At the r2SCAN+U level, Mg2MnWO6 in R3 shows a r2SCAN+U full-QHA orientation-averaged linear expansion coefficient α_L(300 K) of 10.6 ppm/K and an absolute ratio of negative- to positive-Grüneisen mode contributions to thermal expansion at 300 K, calculated with r²SCAN+U of 0.00 %.
At the r2SCAN+U level, GaMoO4 in I41md shows a r2SCAN+U full-QHA orientation-averaged linear expansion coefficient α_L(300 K) of 4.8 ppm/K and an absolute ratio of negative- to positive-Grüneisen mode contributions to thermal expansion at 300 K, calculated with r²SCAN+U of 0.00 %.
At the r2SCAN+U level, CuCr2O4 in I41/amd shows a r2SCAN+U full-QHA orientation-averaged linear expansion coefficient α_L(300 K) of 10.7 ppm/K and an absolute ratio of negative- to positive-Grüneisen mode contributions to thermal expansion at 300 K, calculated with r²SCAN+U of 0.00 %.